Computed values

compound; case; method; remark; minimum formation energy across sites in the -1 charge state (O–H configuration with two electrons trapped nearby) [eV]
low-density amorphous InGaZnO4 (mass density 5.53 g/cm³) containing an H_i defect; sample #5 (168 atoms), Fermi level at the CBM, relative to ½H2; DD-PBE0; "a learned potential made the glass; not checked against measurements; includes a lasting rearrangement of the glass"; -0.91